First-principles data

| Compound | Symmetry | Theory | Result |
|---|---|---|---|
| double perovskite NaBa2O6I | - | MACE-MPA-0 (machine-learned potential) | Hill-averaged shear modulus GH 47.03 GPa; aggregate Young's modulus Y (VRH) 115.6 GPa; elastic stiffness coefficient c11 129.1 GPa; elastic stiffness coefficient c12 42.23 GPa; elastic stiffness coefficient c44 49.60 GPa; Poisson's ratio from the Hill-averaged bulk and shear moduli 0.229 |
| Cu3SbTe4 | Pmn21 | PET-MAD-S 1.6 (machine-learned potential) | Hill-averaged shear modulus GH 14.43 GPa; aggregate Young's modulus Y (VRH) 39.47 GPa; Poisson's ratio from the Hill-averaged bulk and shear moduli 0.367; longitudinal wave velocity of the polycrystalline aggregate 3.364 km s⁻¹; transverse wave speed cT in a polycrystalline solid 1.540 km s⁻¹; θD from elastic constants 170.0 K |
| Ba2SrSb2 | #164 | SevenNet-0 (machine-learned potential) | Hill-averaged shear modulus GH 6.09 GPa; aggregate Young's modulus Y (VRH) 16.81 GPa; elastic stiffness coefficient c11 31.47 GPa; elastic stiffness coefficient c12 21.43 GPa; elastic stiffness coefficient c13 18.02 GPa; elastic stiffness coefficient c33 32.59 GPa |
| Ta5VRhNi | #25 | PET-OMat-S (machine-learned potential) | Hill-averaged shear modulus GH 86.34 GPa; aggregate Young's modulus Y (VRH) 226.7 GPa; maximum zone-centre vibrational frequency of the computational cell 290.4 cm⁻¹; mixing enthalpy with respect to Pm-3 V6RhNi and Pm-3 Ta6RhNi 23.08 meV per atom; Poisson's ratio from the Hill-averaged bulk and shear moduli 0.313; longitudinal wave velocity of the polycrystalline aggregate 4.716 km s⁻¹ |
| LuClBr2 | C2/m | rev-vdW-DF2 | Hill-averaged shear modulus GH 6.53 GPa; aggregate Young's modulus Y (VRH) 16.61 GPa; maximum zone-centre vibrational frequency of the computational cell 248.7 cm⁻¹; Poisson's ratio from the Hill-averaged bulk and shear moduli 0.273 |
| Li2SrAsH | #63 | WC | Hill-averaged shear modulus GH 29.85 GPa; aggregate Young's modulus Y (VRH) 71.45 GPa; Poisson's ratio from the Hill-averaged bulk and shear moduli 0.197; longitudinal wave velocity of the polycrystalline aggregate 4.775 km s⁻¹; transverse wave speed cT in a polycrystalline solid 2.933 km s⁻¹; θD from elastic constants 374.9 K |
| Y2Au2SiGe | #8 | PBEsol | Hill-averaged shear modulus GH 53.54 GPa; aggregate Young's modulus Y (VRH) 137.4 GPa; maximum zone-centre vibrational frequency of the computational cell 317.9 cm⁻¹; mixing enthalpy with respect to P63mc YAuSi and P63mc YAuGe 0.928 meV per atom; Poisson's ratio from the Hill-averaged bulk and shear moduli 0.283; longitudinal wave velocity of the polycrystalline aggregate 4.356 km s⁻¹ |
| BaSrBi4O8 | #8 | MACE-MPA-0+D3(BJ) (machine-learned potential) | Hill-averaged shear modulus GH 15.28 GPa; aggregate Young's modulus Y (VRH) 37.65 GPa; maximum zone-centre vibrational frequency of the computational cell 647.9 cm⁻¹; mixing enthalpy with respect to C2/m SrBi2O4 and C2/m BaBi2O4 4.004 meV per atom; Poisson's ratio from the Hill-averaged bulk and shear moduli 0.232 |
| Cs2CaZn2Se3S | #8 | PET-OMAD-S+D3(BJ) (machine-learned potential) | Hill-averaged shear modulus GH 21.33 GPa; aggregate Young's modulus Y (VRH) 52.77 GPa; maximum zone-centre vibrational frequency of the computational cell 264.4 cm⁻¹; mixing enthalpy with respect to C2/m Cs2CaZn2S4 and C2/m Cs2CaZn2Se4 6.958 meV per atom; Poisson's ratio from the Hill-averaged bulk and shear moduli 0.237; longitudinal wave velocity of the polycrystalline aggregate 3.527 km s⁻¹ |
| SrYAuSe3 | P21/m | PBEsol | Hill-averaged shear modulus GH 21.15 GPa; aggregate Young's modulus Y (VRH) 55.50 GPa; Poisson's ratio from the Hill-averaged bulk and shear moduli 0.312; longitudinal wave velocity of the polycrystalline aggregate 3.387 km s⁻¹; transverse wave speed cT in a polycrystalline solid 1.770 km s⁻¹ |
| Sc4C2SSe | #187 | MACE-MPA-0 (machine-learned potential) | Hill-averaged shear modulus GH 86.64 GPa; aggregate Young's modulus Y (VRH) 211.8 GPa; elastic stiffness coefficient c11 244.2 GPa; elastic stiffness coefficient c12 69.04 GPa; elastic stiffness coefficient c13 66.02 GPa; elastic stiffness coefficient c33 254.5 GPa |
| Sr6NiPt | #149 | r2SCAN | Hill-averaged shear modulus GH 11.62 GPa; aggregate Young's modulus Y (VRH) 29.12 GPa; mixing enthalpy with respect to P6322 Sr3Pt and P6322 Sr3Ni 0.379 meV per atom; Poisson's ratio from the Hill-averaged bulk and shear moduli 0.253; longitudinal wave velocity of the polycrystalline aggregate 3.015 km s⁻¹; transverse wave speed cT in a polycrystalline solid 1.733 km s⁻¹ |